Computed values

| formula | symmetry | system | method | remark | mean outward shift of the defect site's first shell of neighbours [Å] | largest shift of a host atom [Å] |
|---|---|---|---|---|---|---|
| Al4 Sr1 | I4/mmm, no. 139 | neutral V_{Sr} defect, 25-atom cell | r2SCAN | - | -0.020 | 0.057 |
| rock-salt PbSe | Fm-3m | neutral Se vacancy, 32-atom cell | PBE | - | -0.064 | 0.064 |
| MnAl₂O₄ spinel | - | neutral V_{Al} defect, 28-atom cell | r2SCAN | - | 0.249 | 0.359 |
| Cd3SeTe2 | P3m1 | neutral Te vacancy (site 2 of 4), 36-atom cell | PBEsol | - | -0.612 | 1.053 |
| Mo2 S1 Se7 W2 | P3m1, no. 156 | neutral W_{Mo} defect (site 2 of 2), 36-atom cell | PBE+D3(BJ) | - | 0.004 | 0.004 |
| Al6 Co1 Pt3 | P3m1, no. 156 | neutral V_{Al} defect (site 1 of 6), 30-atom cell | PBEsol | - | -0.030 | 0.118 |
| As2 Fe2 Sr1 | I4/mmm, no. 139 | neutral As_{Fe} defect, 25-atom cell | PBE | doubtful | 0.321 | 0.333 |
| As2 Co1 Ni1 Si2 | R3m, no. 160 | neutral V_{As} defect (next to 3 Co, 1 Ni and 6 Si), 24-atom cell | PBE | - | -0.054 | 0.180 |